Simulation summary

Formula  Method  Remark  Result
O-site N dopant in amorphous InGaZnO (In/Ga/Zn = 2/1/2)  DFT (r2SCAN)  a learned potential made the glass; not checked against measurements, and a related check on crystals missed  SD over sites of the energy of incorporation from ½N$_{2}$ into an existing oxygen vacancy (charge 0 before, -1 after, Fermi level at the conduction band edge) 0.45 eV; SD over sites of the energy of incorporation from ½N$_{2}$ into an existing oxygen vacancy (charge +2 before, -1 after, Fermi level at the conduction band edge) 0.74 eV
F on O's site in amorphous In2O3  DFT (r2SCAN)  a learned potential made the glass; not checked against measurements; the sites that gave a value needn't be typical  SD over sites of the energy of incorporation from ½F$_{2}$ into an existing oxygen vacancy (charge 0 before, +1 after, Fermi level at the conduction band edge) 0.24 eV; SD over sites of the energy of incorporation from ½F$_{2}$ into an existing oxygen vacancy (charge +2 before, +1 after, Fermi level at the conduction band edge) 0.50 eV
chlorine substituting for oxygen in amorphous Ga$_{2}$O$_{3}$  HSE06 (relaxed in HSE06)  a learned potential made the glass; not checked against measurements  SD over sites of the energy of incorporation from ½Cl$_{2}$ into an existing oxygen vacancy (charge 0 before, +1 after, Fermi level at the conduction band edge) 0.57 eV; SD over sites of the energy of incorporation from ½Cl$_{2}$ into an existing oxygen vacancy (charge +2 before, +1 after, Fermi level at the conduction band edge) 0.97 eV
O-site F dopant in amorphous InGaZnO (In/Ga/Zn = 3/1/2)  DFT (r2SCAN)  a learned potential made the glass; not checked against measurements; the sites that gave a value needn't be typical  SD over sites of the energy of incorporation from ½F$_{2}$ into an existing oxygen vacancy (charge 0 before, +1 after, Fermi level at the conduction band edge) 0.50 eV; SD over sites of the energy of incorporation from ½F$_{2}$ into an existing oxygen vacancy (charge +2 before, +1 after, Fermi level at the conduction band edge) 0.47 eV
substitutional N at the O site in low-density amorphous InGaZnO$_{4}$ (ρ = 5.24 g/cm³)  DD-PBE0  a learned potential made the glass; not checked against measurements, and a related check on crystals missed  SD over sites of the energy of incorporation from ½N$_{2}$ into an existing oxygen vacancy (charge 0 before, -1 after, Fermi level at the conduction band edge) 0.56 eV; SD over sites of the energy of incorporation from ½N$_{2}$ into an existing oxygen vacancy (charge +2 before, -1 after, Fermi level at the conduction band edge) 0.56 eV
O-site Cl dopant in amorphous InGaZnO (In/Ga/Zn = 1/1/2)  HSE06 (relaxed in HSE06)  a learned potential made the glass; not checked against measurements; the sites that gave a value needn't be typical  SD over sites of the energy of incorporation from ½Cl$_{2}$ into an existing oxygen vacancy (charge 0 before, +1 after, Fermi level at the conduction band edge) 0.23 eV
N on O's site in amorphous In-Ga oxide (In:Ga = 2:1)  HISS  a learned potential made the glass; not checked against measurements, and a related check on crystals missed; the sites that gave a value needn't be typical  SD over sites of the energy of incorporation from ½N$_{2}$ into an existing oxygen vacancy (charge 0 before, -1 after, Fermi level at the conduction band edge) 0.73 eV; SD over sites of the energy of incorporation from ½N$_{2}$ into an existing oxygen vacancy (charge +2 before, -1 after, Fermi level at the conduction band edge) 0.71 eV
N on O's site in amorphous Ga-Zn oxide (Ga:Zn = 1:5)  HSE06 (relaxed in HSE06)  a learned potential made the glass; not checked against measurements, and a related check on crystals missed  SD over sites of the energy of incorporation from ½N$_{2}$ into an existing oxygen vacancy (charge 0 before, -1 after, Fermi level at the conduction band edge) 0.47 eV; SD over sites of the energy of incorporation from ½N$_{2}$ into an existing oxygen vacancy (charge +2 before, -1 after, Fermi level at the conduction band edge) 0.85 eV
amorphous indium zinc oxide (1:1 In:Zn) with one O replaced by F  HSE06 (relaxed in HSE06)  a learned potential made the glass; not checked against measurements  SD over sites of the energy of incorporation from ½F$_{2}$ into an existing oxygen vacancy (charge +2 before, +1 after, Fermi level at the conduction band edge) 0.33 eV
O-site N dopant in amorphous InGaZnO (In/Ga/Zn = 3/1/1)  DFT (r2SCAN)  a learned potential made the glass; not checked against measurements, and a related check on crystals missed  SD over sites of the energy of incorporation from ½N$_{2}$ into an existing oxygen vacancy (charge 0 before, -1 after, Fermi level at the conduction band edge) 0.59 eV
O-site Cl dopant in amorphous InGaZnO (In/Ga/Zn = 5/1/6)  HSE06 (relaxed in HSE06)  a learned potential made the glass; not checked against measurements  SD over sites of the energy of incorporation from ½Cl$_{2}$ into an existing oxygen vacancy (charge 0 before, +1 after, Fermi level at the conduction band edge) 0.51 eV; SD over sites of the energy of incorporation from ½Cl$_{2}$ into an existing oxygen vacancy (charge +2 before, +1 after, Fermi level at the conduction band edge) 0.28 eV
amorphous indium gallium oxide (3:1 In:Ga) with one O replaced by N  hybrid DFT (HSE06)  a learned potential made the glass; not checked against measurements, and a related check on crystals missed; the sites that gave a value needn't be typical  SD over sites of the energy of incorporation from ½N$_{2}$ into an existing oxygen vacancy (charge 0 before, -1 after, Fermi level at the conduction band edge) 0.42 eV
O-site F dopant in amorphous InGaZnO (In/Ga/Zn = 4/1/1)  DD-PBE0  a learned potential made the glass; not checked against measurements; the sites that gave a value needn't be typical  SD over sites of the energy of incorporation from ½F$_{2}$ into an existing oxygen vacancy (charge 0 before, +1 after, Fermi level at the conduction band edge) 0.13 eV; SD over sites of the energy of incorporation from ½F$_{2}$ into an existing oxygen vacancy (charge +2 before, +1 after, Fermi level at the conduction band edge) 0.30 eV
amorphous indium zinc oxide (2:1 In:Zn) with one O replaced by N  HSE06 (relaxed in HSE06)  a learned potential made the glass; not checked against measurements, and a related check on crystals missed; the sites that gave a value needn't be typical  SD over sites of the energy of incorporation from ½N$_{2}$ into an existing oxygen vacancy (charge 0 before, -1 after, Fermi level at the conduction band edge) 0.61 eV
F on O's site in amorphous In-Ga-Zn oxide (In:Ga:Zn = 3:2:1)  HISS  a learned potential made the glass; not checked against measurements  SD over sites of the energy of incorporation from ½F$_{2}$ into an existing oxygen vacancy (charge 0 before, +1 after, Fermi level at the conduction band edge) 0.38 eV; SD over sites of the energy of incorporation from ½F$_{2}$ into an existing oxygen vacancy (charge +2 before, +1 after, Fermi level at the conduction band edge) 0.32 eV
N on O's site in amorphous In-Zn oxide (In:Zn = 1:5)  DFT (r2SCAN)  a learned potential made the glass; not checked against measurements, and a related check on crystals missed; the sites that gave a value needn't be typical  SD over sites of the energy of incorporation from ½N$_{2}$ into an existing oxygen vacancy (charge 0 before, -1 after, Fermi level at the conduction band edge) 0.36 eV; SD over sites of the energy of incorporation from ½N$_{2}$ into an existing oxygen vacancy (charge +2 before, -1 after, Fermi level at the conduction band edge) 0.66 eV
N on O's site in amorphous In-Zn oxide (In:Zn = 1:2)  DFT (r2SCAN)  a learned potential made the glass; not checked against measurements, and a related check on crystals missed  SD over sites of the energy of incorporation from ½N$_{2}$ into an existing oxygen vacancy (charge 0 before, -1 after, Fermi level at the conduction band edge) 0.33 eV; SD over sites of the energy of incorporation from ½N$_{2}$ into an existing oxygen vacancy (charge +2 before, -1 after, Fermi level at the conduction band edge) 1.02 eV
O-site F dopant in amorphous InGaZnO (In/Ga/Zn = 1/3/2)  HISS  a learned potential made the glass; not checked against measurements  SD over sites of the energy of incorporation from ½F$_{2}$ into an existing oxygen vacancy (charge 0 before, +1 after, Fermi level at the conduction band edge) 0.32 eV; SD over sites of the energy of incorporation from ½F$_{2}$ into an existing oxygen vacancy (charge +2 before, +1 after, Fermi level at the conduction band edge) 0.75 eV
O-site Cl dopant in amorphous InGaZnO (In/Ga/Zn = 4/2/3)  HSE06 (relaxed in HSE06)  a learned potential made the glass; not checked against measurements  SD over sites of the energy of incorporation from ½Cl$_{2}$ into an existing oxygen vacancy (charge 0 before, +1 after, Fermi level at the conduction band edge) 0.20 eV; SD over sites of the energy of incorporation from ½Cl$_{2}$ into an existing oxygen vacancy (charge +2 before, +1 after, Fermi level at the conduction band edge) 0.40 eV
amorphous indium zinc oxide (5:1 In:Zn) with one O replaced by N  DFT (r2SCAN)  a learned potential made the glass; not checked against measurements, and a related check on crystals missed; the sites that gave a value needn't be typical  SD over sites of the energy of incorporation from ½N$_{2}$ into an existing oxygen vacancy (charge +2 before, -1 after, Fermi level at the conduction band edge) 0.50 eV; SD over sites of the energy of incorporation from ½N$_{2}$ into an existing oxygen vacancy (charge 0 before, -1 after, Fermi level at the conduction band edge) 0.68 eV
Cl on O's site in amorphous In-Ga-Zn oxide (In:Ga:Zn = 2:3:1)  HSE06 (relaxed in HSE06)  a learned potential made the glass; not checked against measurements; the sites that gave a value needn't be typical  SD over sites of the energy of incorporation from ½Cl$_{2}$ into an existing oxygen vacancy (charge 0 before, +1 after, Fermi level at the conduction band edge) 0.63 eV; SD over sites of the energy of incorporation from ½Cl$_{2}$ into an existing oxygen vacancy (charge +2 before, +1 after, Fermi level at the conduction band edge) 0.57 eV
O-site F dopant in amorphous InGaZnO (In/Ga/Zn = 1/4/1)  DD-PBE0  a learned potential made the glass; not checked against measurements  SD over sites of the energy of incorporation from ½F$_{2}$ into an existing oxygen vacancy (charge 0 before, +1 after, Fermi level at the conduction band edge) 0.50 eV; SD over sites of the energy of incorporation from ½F$_{2}$ into an existing oxygen vacancy (charge +2 before, +1 after, Fermi level at the conduction band edge) 0.57 eV
O-site F dopant in amorphous InGaZnO (In/Ga/Zn = 10/1/1)  DD-PBE0  a learned potential made the glass; not checked against measurements; the sites that gave a value needn't be typical  SD over sites of the energy of incorporation from ½F$_{2}$ into an existing oxygen vacancy (charge 0 before, +1 after, Fermi level at the conduction band edge) 0.49 eV
F on O's site in amorphous In-Zn oxide (In:Zn = 1:3)  DFT (r2SCAN)  a learned potential made the glass; not checked against measurements; the sites that gave a value needn't be typical  SD over sites of the energy of incorporation from ½F$_{2}$ into an existing oxygen vacancy (charge 0 before, +1 after, Fermi level at the conduction band edge) 0.31 eV; SD over sites of the energy of incorporation from ½F$_{2}$ into an existing oxygen vacancy (charge +2 before, +1 after, Fermi level at the conduction band edge) 0.39 eV
O-site N dopant in amorphous InGaZnO (In/Ga/Zn = 5/1/3)  HISS  a learned potential made the glass; not checked against measurements, and a related check on crystals missed; the sites that gave a value needn't be typical  SD over sites of the energy of incorporation from ½N$_{2}$ into an existing oxygen vacancy (charge 0 before, -1 after, Fermi level at the conduction band edge) 0.91 eV; SD over sites of the energy of incorporation from ½N$_{2}$ into an existing oxygen vacancy (charge +2 before, -1 after, Fermi level at the conduction band edge) 0.88 eV
O-site Cl dopant in amorphous InGaZnO (In/Ga/Zn = 1/2/1)  hybrid DFT (HSE06)  a learned potential made the glass; not checked against measurements; the sites that gave a value needn't be typical  SD over sites of the energy of incorporation from ½Cl$_{2}$ into an existing oxygen vacancy (charge 0 before, +1 after, Fermi level at the conduction band edge) 0.61 eV; SD over sites of the energy of incorporation from ½Cl$_{2}$ into an existing oxygen vacancy (charge +2 before, +1 after, Fermi level at the conduction band edge) 0.54 eV
amorphous indium gallium oxide (1:1 In:Ga) with one O replaced by Cl  hybrid DFT (HSE06)  a learned potential made the glass; not checked against measurements; the sites that gave a value needn't be typical  SD over sites of the energy of incorporation from ½Cl$_{2}$ into an existing oxygen vacancy (charge 0 before, +1 after, Fermi level at the conduction band edge) 0.54 eV
F on O's site in amorphous In-Ga-Zn oxide (In:Ga:Zn = 2:1:1)  DD-PBE0  a learned potential made the glass; not checked against measurements  SD over sites of the energy of incorporation from ½F$_{2}$ into an existing oxygen vacancy (charge 0 before, +1 after, Fermi level at the conduction band edge) 0.31 eV; SD over sites of the energy of incorporation from ½F$_{2}$ into an existing oxygen vacancy (charge +2 before, +1 after, Fermi level at the conduction band edge) 0.43 eV
O-site Cl dopant in amorphous InGaZnO (In/Ga/Zn = 1/1/4)  HISS  a learned potential made the glass; not checked against measurements; the sites that gave a value needn't be typical  SD over sites of the energy of incorporation from ½Cl$_{2}$ into an existing oxygen vacancy (charge 0 before, +1 after, Fermi level at the conduction band edge) 0.18 eV; SD over sites of the energy of incorporation from ½Cl$_{2}$ into an existing oxygen vacancy (charge +2 before, +1 after, Fermi level at the conduction band edge) 0.23 eV
O-site F dopant in amorphous InGaZnO (In/Ga/Zn = 2/1/3)  DFT (r2SCAN)  a learned potential made the glass; not checked against measurements; the sites that gave a value needn't be typical  SD over sites of the energy of incorporation from ½F$_{2}$ into an existing oxygen vacancy (charge +2 before, +1 after, Fermi level at the conduction band edge) 0.42 eV